{"compound": "Tl₃AsSeS₂", "space_group": "#8", "method": "PET-MAD-S 1.6 (machine-learned potential)", "remark": "doubtful: the cell and its end members may not have kept one structure", "energy of mixing from Tl3AsS3 and Tl3AsSe3 in the R3m structure [meV/atom]": 0.958}